{"compound": "Cu3Au-type TiIr₃", "method": "phonons alone in PBEsol, at 300 K", "mean free path of electrons at 300 K [nm]": 8.1}
{"compound": "intermetallic LiReIr₄Zn₂", "space_group": "P6̄m2", "method": "phonons alone in PBEsol, at 300 K", "mean free path of electrons at 300 K [nm]": 7.0}
{"compound": "Cr3Si-type Nb₃Sb", "method": "phonons alone in PBEsol, at 300 K", "mean free path of electrons at 300 K [nm]": 5.8}
{"compound": "intermetallic NiCuSn₂", "space_group": "P3̄m1", "method": "phonons alone in PBEsol, at 300 K", "mean free path of electrons at 300 K [nm]": 15.4}
{"compound": "hafnium nitride Hf₄N₃", "space_group": "R3̄m", "method": "phonons alone in PBEsol, at 300 K", "mean free path of electrons at 300 K [nm]": 4.5}
{"compound": "intermetallic PdCuAuZn", "space_group": "Pmmm", "method": "phonons alone in PBEsol, at 300 K", "mean free path of electrons at 300 K [nm]": 31.5}
{"compound": "intermetallic LuRhAl₅", "space_group": "P4/mmm", "method": "phonons alone in PBEsol, at 300 K", "mean free path of electrons at 300 K [nm]": 14.0}
{"compound": "TcIr3", "space_group": "P63/mmc", "method": "phonons alone in PBEsol, at 300 K", "mean free path of electrons at 300 K [nm]": 5.6}
{"compound": "hafnium titanium indium boride HfTi₂InB₂", "space_group": "R3m", "method": "phonons alone in PBEsol, at 300 K", "mean free path of electrons at 300 K [nm]": 4.9}
{"compound": "intermetallic PtBe", "space_group": "P4/mmm", "method": "phonons alone in PBEsol, at 300 K", "mean free path of electrons at 300 K [nm]": 29.3}
{"compound": "LiCu2Si", "space_group": "Fm-3m", "method": "phonons alone in PBEsol, at 300 K", "mean free path of electrons at 300 K [nm]": 18.7}
{"compound": "intermetallic YSn₂", "space_group": "Cmcm", "method": "phonons alone in PBEsol, at 300 K", "mean free path of electrons at 300 K [nm]": 8.5}